Computed values

| formula | space group | case | functional | remark | result |
|---|---|---|---|---|---|
| GeSi7 | #31 | tin substitutional on germanium, 1 in 4 | r²SCAN | - | substitution energy 0.58 eV |
| As3GeNi4Y2 | #115 | cobalt substitutional on arsenic (5-fold site), 8.33% Co | PBEsol+DMFT | - | largest lasting moment of a d shell in the paramagnet 1.271 μB; largest instantaneous moment of a d shell 1.738 μB |
| Ba2CaReO6 | I4/m | - | HSE | - | calculated band gap 0.00 eV |
| Ag2GeTe3 | #36 | (010)-oriented surface, 7.6 Å film | r2SCAN+D3(BJ)-ATM | - | surface energy 0.24 J/m2 |
| GaTe5Y6 | #12 | neutral yttrium monovacancy (site 2 of 2), 36-atom cell, from the pure elements | DFT-LDA | doubtful: it includes the strain energy of another functional's geometry | formation energy 2.01 eV |
| In6Mg5Sr | #65 | (010)-oriented surface, 21.2 Å film | GGA-PBEsol | - | surface energy 0.75 J/m2 |
| CuRh5Y6 | #65 | - | PET-OMAD-S (machine-learned potential) | - | lowest optical phonon at the zone centre (negative if imaginary) 65.55 cm⁻¹ |
| AgInSe2 | #160 | (11-20)-oriented surface, 6.5 Å film | vdW-DF-C09 | - | ionization potential 5.28 eV |
| Sn5Ge8Si | Cm | Sb substituting for Sn (site 2 of 5), 1 in 15 | r²SCAN | - | calculated gap between filled and empty levels 0.000 eV |
| Ag2In2S5Zn | #8 | (010)-oriented surface, 7.9 Å film | optPBE-vdW | doubtful: it includes the strain energy of another functional's geometry | surface energy 0.48 J/m2 |
| Cu2HgS4Si | #121 | (100)-oriented surface, 13.5 Å film | GGA-PBEsol | - | surface energy 0.75 J/m2 |
| TaPd8 | I4/mmm | (100) surface, 12.4 Å film | HSE | doubtful: it includes the strain energy of another functional's geometry | surface energy 1.77 J/m2 |